Computed values

vdW-DF2 gives aminobenzene on an otherwise adsorbate-free Ru(101̄0) facet (coverage 1.09 per nm², intact) a closest bonding distance of adsorbate C to surface Ru of 2.31 Å.